We ran PBE on HgRu3C (Pm-3m) (-3% [110] uniaxial strain) and found that its crystallographic density Dx is 12.55 g cm⁻³, its nearest-neighbor distance averaged over all atoms is 2.197 Å, its shortest C nearest-neighbour distance is 2.037 Å, its maximum distance from C to its first-shell neighbors is 2.059 Å and its mean lateral strain ε_lat is 1.004 %. When IrV3O8 (C2/m) is calculated with r2SCAN, the crystallographic density Dx is 6.577 g cm⁻³, the nearest-neighbor distance averaged over all atoms is 1.908 Å, the unit-cell parameter a is 9.109 Å, the b lattice parameter is 5.699 Å, the c lattice constant is 4.601 Å and the ∠(a, c) of the conventional cell is 90.32 deg. When Mn2IrFe (Fm-3m) is calculated with PBE, the crystallographic density Dx is 11.75 g cm⁻³, the nearest-neighbor distance averaged over all atoms is 2.542 Å, the unit-cell parameter a is 5.871 Å and the mean distance between the manganese site and the 8 closest atoms is 2.542 Å. We ran r2SCAN on TiSnSe4 (I-4) and found that its crystallographic density Dx is 4.394 g cm⁻³, its nearest-neighbor distance averaged over all atoms is 2.427 Å, its unit-cell parameter a is 5.860 Å, its c lattice constant is 10.62 Å and its mean distance between the titanium site and the 4 closest atoms is 2.402 Å. Experimentally, unstrained K2SiF6 (cubic, Fm-3m) has a density of 2.67 g/cm³ (290 K). When cubic K2SiF6 (Fm-3m) (+1.6% uniaxial strain along [001]) is calculated with PBE, the crystallographic density Dx is 2.579 g cm⁻³, the nearest-neighbor distance averaged over all atoms is 1.989 Å, the shortest Si nearest-neighbour distance is 1.719 Å, the maximum distance from Si to its first-shell neighbors is 1.724 Å and the mean lateral strain ε_lat is -0.480 %. When WTaSe3Te (P3m1) is calculated with rev-vdW-DF2, the crystallographic density Dx is 8.961 g cm⁻³, the nearest-neighbor distance averaged over all atoms is 2.610 Å, the unit-cell parameter a is 3.427 Å, the c lattice constant is 13.29 Å and the mean distance between the tungsten site and the 6 closest atoms is 2.572 Å. Experimentally, CdTe (zincblende, F-43m) has a density of 5.854 g/cm³. We ran PBEsol on B1 cadmium(II) telluride and found that its crystallographic density Dx is 7.442 g cm⁻³, its nearest-neighbor distance averaged over all atoms is 2.991 Å, its unit-cell parameter a is 5.983 Å and its mean distance between the cadmium site and the 6 closest atoms is 2.992 Å. We ran rVV10 on Pb2OTe (P-4m2) and found that its crystallographic density Dx is 8.408 g cm⁻³, its nearest-neighbor distance averaged over all atoms is 2.953 Å, its unit-cell parameter a is 5.101 Å, its c lattice constant is 4.236 Å and its mean distance between the tellurium site and the 4 closest atoms is 2.953 Å. We ran PBEsol on Al3Zr2Sc2 (P6/mmm) and found that its crystallographic density Dx is 4.297 g cm⁻³, its nearest-neighbor distance averaged over all atoms is 2.798 Å, its unit-cell parameter a is 5.437 Å, its c lattice constant is 5.332 Å and its mean distance between the zirconium site and the 8 closest atoms is 2.945 Å. We ran PBEsol on NiCoHfSi2 (F222) (atomic ordering with F222 symmetry) and found that its crystallographic density Dx is 8.941 g cm⁻³, its nearest-neighbor distance averaged over all atoms is 2.344 Å, its unit-cell parameter a is 5.206 Å, its b lattice parameter is 9.621 Å and its c lattice constant is 15.67 Å. We ran PBE on AlYN2 (Ima2) and found that its crystallographic density Dx is 4.161 g cm⁻³, its nearest-neighbor distance averaged over all atoms is 2.010 Å, its unit-cell parameter a is 6.842 Å, its b lattice parameter is 6.943 Å and its c lattice constant is 9.672 Å. When LiPtGa2 (Fm-3m) is calculated with PBEsol (remark: doubtful), the crystallographic density Dx is 9.967 g cm⁻³. Experimentally, unstrained ThB6 (Pm-3m) has a density of 6.99 g/cm³ (298 K). When thorium hexaboride (Pm-3m) ((001) biaxial strain, ε = +0.8%) is calculated with r2SCAN, the crystallographic density Dx is 7.006 g cm⁻³, the nearest-neighbor distance averaged over all atoms is 1.832 Å, the shortest B nearest-neighbour distance is 1.624 Å, the maximum distance from B to its first-shell neighbors is 1.770 Å and the (001) out-of-plane strain is -0.117 %. We ran PBEsol on AlScN2 (R-3m) and found that its crystallographic density Dx is 4.252 g cm⁻³, its nearest-neighbor distance averaged over all atoms is 2.111 Å, its unit-cell parameter a is 3.033 Å, its c lattice constant is 14.70 Å and its mean distance between the aluminum site and the 6 closest atoms is 2.084 Å. When Pb2MgTeO6 (Fm-3m) ((001) biaxial strain, ε = +0.5%) is calculated with PBE, the crystallographic density Dx is 8.313 g cm⁻³, the nearest-neighbor distance averaged over all atoms is 2.142 Å, the shortest Pb nearest-neighbour distance is 2.856 Å, the maximum distance from Pb to its first-shell neighbors is 2.869 Å and the (001) out-of-plane strain is -0.427 %. When Zr2CN (R-3m) is calculated with PBE, the crystallographic density Dx is 6.902 g cm⁻³, the unit-cell parameter a is 3.284 Å and the mean distance between the zirconium site and the 6 closest atoms is 2.323 Å. We ran r2SCAN on Co3NiNb2 (P63/mmc) and found that its crystallographic density Dx is 9.366 g cm⁻³, its nearest-neighbor distance averaged over all atoms is 2.491 Å, its unit-cell parameter a is 4.744 Å, its c lattice constant is 7.666 Å and its mean distance between the nickel site and the 6 closest atoms is 2.361 Å. When Mg8S7Se (P3m1) is calculated with LDA, the crystallographic density Dx is 2.322 g cm⁻³, the nearest-neighbor distance averaged over all atoms is 2.427 Å, the unit-cell parameter a is 3.983 Å, the c lattice constant is 25.91 Å and the mean distance between the magnesium site and the 4 closest atoms is 2.436 Å. Experimentally, ZrO2 (P42/nmc) has a density of 6.1 g/cm³ (tetragonal) and a = 5.11 Å (tetragonal, face-centred fluorite-type cell). When tetragonal zirconium(IV) oxide is calculated with r2SCAN, the crystallographic density Dx is 6.032 g cm⁻³, the nearest-neighbor distance averaged over all atoms is 2.077 Å, the unit-cell parameter a is 3.603 Å, the c lattice constant is 5.226 Å and the minimum distance from Zr to any other atom is 2.077 Å. When LaCsSeTe (Pmm2) is calculated with PBE, the crystallographic density Dx is 3.686 g cm⁻³, the nearest-neighbor distance averaged over all atoms is 3.117 Å, the unit-cell parameter a is 4.820 Å, the b lattice parameter is 5.115 Å, the c lattice constant is 8.740 Å and the mean distance between the lanthanum site and the 4 closest atoms is 2.999 Å. We ran PBE on GdGaO3 (R-3c) and found that its crystallographic density Dx is 7.887 g cm⁻³, its nearest-neighbor distance averaged over all atoms is 2.051 Å, its unit-cell parameter a is 5.526 Å, its c lattice constant is 13.13 Å and its mean distance between the gadolinium site and the 3 closest atoms is 2.268 Å. When WZrN2 (R-3m) is calculated with PBEsol, the crystallographic density Dx is 11.67 g cm⁻³, the nearest-neighbor distance averaged over all atoms is 2.194 Å, the unit-cell parameter a is 3.149 Å, the c lattice constant is 15.07 Å and the mean distance between the tungsten site and the 6 closest atoms is 2.177 Å. In experiments on Y2O3 (bcc, Ia-3), the density is 5.03 g/cm³. We ran r2SCAN on yttrium sesquioxide (P42/mcm) and found that its crystallographic density Dx is 4.701 g cm⁻³, its nearest-neighbor distance averaged over all atoms is 2.240 Å, its unit-cell parameter a is 5.346 Å, its c lattice constant is 5.582 Å and its mean distance between the yttrium site and the 6 closest atoms is 2.294 Å. We ran PBE on Ga4AlN5 (I-4m2) and found that its crystallographic density Dx is 5.411 g cm⁻³, its nearest-neighbor distance averaged over all atoms is 1.950 Å, its unit-cell parameter a is 3.198 Å, its c lattice constant is 22.56 Å and its mean distance between the nitrogen site and the 4 closest atoms is 1.957 Å. We ran PBEsol on YIn4N5 (R-3m) and found that its crystallographic density Dx is 7.952 g cm⁻³, its nearest-neighbor distance averaged over all atoms is 2.344 Å, its unit-cell parameter a is 3.338 Å, its c lattice constant is 40.14 Å and its mean distance between the indium site and the 6 closest atoms is 2.343 Å. When Bi3Zr5P (P63/mcm) is calculated with PBE, the crystallographic density Dx is 9.141 g cm⁻³, the nearest-neighbor distance averaged over all atoms is 2.851 Å, the unit-cell parameter a is 8.675 Å, the c lattice constant is 6.211 Å and the mean distance between the phosphorus site and the 8 closest atoms is 2.730 Å. We ran PBE on Pd4GeSi (Pmmn) and found that its crystallographic density Dx is 9.771 g cm⁻³, its nearest-neighbor distance averaged over all atoms is 2.497 Å, its unit-cell parameter a is 4.378 Å, its b lattice parameter is 5.681 Å, its c lattice constant is 7.194 Å and its d_avg (Pd site to first-shell neighbours) is 2.799 Å. When AlB2P3 (Cmcm) is calculated with rev-vdW-DF2, the crystallographic density Dx is 2.224 g cm⁻³, the nearest-neighbor distance averaged over all atoms is 1.931 Å, the unit-cell parameter a is 3.381 Å, the b lattice parameter is 18.39 Å, the c lattice constant is 6.796 Å and the d_avg (P site to first-shell neighbours) is 1.893 Å. We ran PBE on Cd3S2Te (P-3m1) and found that its crystallographic density Dx is 6.288 g cm⁻³, its nearest-neighbor distance averaged over all atoms is 2.814 Å, its unit-cell parameter a is 4.007 Å, its c lattice constant is 10.04 Å and its mean distance between the cadmium site and the 6 closest atoms is 2.860 Å. We ran r2SCAN on Cd4Sb6ICl (C2) and found that its crystallographic density Dx is 5.550 g cm⁻³, its nearest-neighbor distance averaged over all atoms is 2.782 Å, its unit-cell parameter a is 8.799 Å, its b lattice parameter is 10.47 Å, its c lattice constant is 8.889 Å and its ∠(a, c) of the conventional cell is 101.2 deg. In the lab, ZrIr2 (Fd-3m) shows a = 7.346 Å (MgCu2 type (C15)). We ran PBEsol on ZrIr2 (Fd-3m) and found that its crystallographic density Dx is 15.91 g cm⁻³, its nearest-neighbor distance averaged over all atoms is 2.748 Å, its unit-cell parameter a is 7.350 Å and its mean distance between the zirconium site and the 16 closest atoms is 3.081 Å. When V3HfSi4 (Pmm2) is calculated with PBE, the crystallographic density Dx is 6.374 g cm⁻³, the nearest-neighbor distance averaged over all atoms is 2.554 Å, the unit-cell parameter a is 3.164 Å, the b lattice parameter is 7.865 Å, the c lattice constant is 4.645 Å and the mean distance between the vanadium site and the 12 closest atoms is 2.749 Å.